First-principles data

Task: estimate the r²SCAN result for CrZrTi2S6 (space group R3).
Answer: shortest Cr–S distance 2.42 Å, shortest Ti–S distance 2.47 Å and shortest Zr–S distance 2.56 Å

Q: What does r²SCAN+rVV10 shifted to the HSE06 gap give for RbTlMgBr6 (space group P312)?
A: The computed optical absorption onset relative to E_g is 0.06 eV, the photon energy hν at the 10 per micron onset of direct absorption is 3.06 eV, the linear absorption coefficient (direct transitions, 589 nm) is 0.00 per μm and the ideal PCE at 0.5 μm absorber thickness (direct transitions only) is 7.7 %.